At the MACE-MPA-0+D3(BJ) (machine-learned potential) level, ordered BiSbSe1.5Te1.5 in Pm, No. 6 shows a K_0 of 31 GPa.

According to PET-OMat-S (machine-learned potential), AlGa2B3N6 in Cm, No. 8 has a K_0 of 231 GPa.

According to DFT-LDA, HfThSi2O8 in I-4m2, No. 119 has a K_0 of 209 GPa.

At the PET-MAD-S 1.6 (machine-learned potential) level, ordered Al0.625Ga0.375As0.5Sb0.5 in Pm, No. 6 shows a K_0 of 58 GPa.

At the PET-OMAD-S (machine-learned potential) level, ordered Hf0.5Ti1.5N in Amm2, No. 38 shows a K_0 of 194 GPa.

According to SevenNet-l3i5 (machine-learned potential), In2CO in P3m1, No. 156 has a K_0 of 94 GPa.

According to MACE-MPA-0 (machine-learned potential), ordered Sn0.5Ge0.25Si0.25O2 in P2/m, No. 10 has a K_0 of 204 GPa.

At the PBEsol+D3(BJ) level, ordered In0.5Ga0.5N in P-4m2, No. 115 shows a K_0 of 172 GPa.

According to GGA-PBE, FeAl2F9 in P-3m1, No. 164 has a K_0 of 115 GPa.

At the SevenNet-l3i5 (machine-learned potential) level, ordered In0.2Ga0.8As in Imm2, No. 44 shows a K_0 of 57 GPa.

At the GGA-PBEsol level, ordered Sn0.25Si0.25Ge0.5O2 in Imm2, No. 44 shows a K_0 of 229 GPa.

According to GGA-PBEsol, Sc2AlN3 in C2/c has a K_0 of 221 GPa.